cubic Ge (space group Fd-3m, No. 227), C solute atom at an Ge lattice site, coherent TB on (111),, net charge 0, measured from its energy on the bulk site
functional: HSE06 on r2SCAN geometries (VASP)
remark: not checked against measurements
site energy ΔE in a hexagonal (ABA) stacking environment, 1.2 Å from the central plane of the planar defect: 0.033 eV
site energy at 2.1 Å from the fault center (cubic stacking): -0.014 eV

cubic InP (space group F-43m, No. 216), nitrogen replacing phosphorus at the intrinsic stacking fault on the (111) plane, net charge 0, measured from its energy on the bulk site
functional: HSE06 on r2SCAN geometries (VASP)
remark: not checked against measurements
relative energy of the site in a hexagonally stacked layer 0.4 Å from the fault centre towards the anion-terminated face: -0.007 eV
E_site at d = 3.0 Å from the fault center (cation-face side, hexagonal layer): -0.013 eV

Si (space group Fd-3m), B on Si's site at the coherent twin boundary on (111), charge -1, relative to its site in the bulk
functional: r2SCAN (VASP)
remark: not checked against measurements
site energy ΔE in a hexagonal (ABA) stacking environment, 1.2 Å from the central plane of the planar defect: 0.053 eV
site energy at 2.0 Å from the fault center (cubic stacking): 0.014 eV
site energy at 4.3 Å from the fault center (cubic stacking): 0.004 eV
site energy at 5.1 Å from the fault center (cubic stacking): -0.002 eV
site energy at 7.5 Å from the fault center (cubic stacking): 0.001 eV

SiC (space group P63mc), N on Si's site at the triple Shockley stacking fault (5,3) on (0001), 4H polytype, Zhdanov numbers counted towards the Si face, charge +1, relative to its cubic site in the bulk on the polar fault's lower-energy side
functional: HSE06 on r2SCAN geometries (VASP)
remark: not checked against measurements; uncertain by about 0.01 eV from the potential step across the fault
site energy E_site in cubic (ABC) stacking at a distance of 0.9 Å from the central plane of the fault in the anion-face direction: 0.193 eV
E_site at d = 1.6 Å from the fault center (cation-face side, hexagonal layer): 0.252 eV
site energy E_site in cubic (ABC) stacking at a distance of 3.5 Å from the central plane of the fault in the anion-face direction: 0.115 eV

GaAs (space group F-43m), Sn on As's site at the extrinsic stacking fault on (111), charge -1, relative to its site in the bulk on the polar fault's lower-energy side
functional: r2SCAN (VASP)
remark: not checked against measurements; uncertain by about 0.005 eV from the potential step across the fault
segregation energy in a cubic-stacked layer 1.2 Å from the fault centre towards the cation face: 0.004 eV
relative energy of the site in a hexagonally stacked layer 2.0 Å from the fault centre towards the anion-terminated face: -0.010 eV
E_site at d = 4.5 Å from the fault center (cation-face side, hexagonal layer): -0.009 eV
site energy E_site in cubic (ABC) stacking at a distance of 5.3 Å from the central plane of the fault in the anion-face direction: -0.001 eV
site energy E_site in cubic (ABC) stacking at a distance of 8.6 Å from the central plane of the fault in the anion-face direction: 0.000 eV

cubic GaP (space group F-43m, No. 216), cadmium replacing gallium at the intrinsic stacking fault on the (111) plane, charge q = -1, vs. the same site in the bulk on the polar fault's lower-energy side
functional: HSE06 on r2SCAN geometries (VASP)
remark: not checked against measurements; uncertain by about 0.005 eV from the potential step across the fault
E_site at d = 0.4 Å from the fault center (cation-face side, hexagonal layer): -0.044 eV
relative energy of the site in a hexagonally stacked layer 2.8 Å from the fault centre towards the anion-terminated face: -0.028 eV

cubic Al (space group Fm-3m, No. 225), rhenium replacing aluminum at the intrinsic stacking fault on the (111) plane, referenced to the corresponding site in the bulk crystal
functional: PBEsol on rescaled r2SCAN geometries (VASP)
remark: not checked against measurements; the reference site may not be converged
site energy ΔE in a hexagonal (ABA) stacking environment, 1.2 Å from the central plane of the planar defect: 0.079 eV
site energy at 3.5 Å from the fault center (cubic stacking): 0.145 eV
site energy at 5.8 Å from the fault center (cubic stacking): -0.096 eV

cubic Ru (space group Fm-3m, No. 225), niobium replacing ruthenium at the intrinsic stacking fault on the (111) plane, referenced to the corresponding site in the bulk crystal
functional: PBEsol on rescaled r2SCAN geometries (VASP)
remark: not checked against measurements
site energy ΔE in a hexagonal (ABA) stacking environment, 1.1 Å from the central plane of the planar defect: 0.171 eV
site energy at 3.2 Å from the fault center (cubic stacking): 0.029 eV
site energy at 5.4 Å from the fault center (cubic stacking): -0.046 eV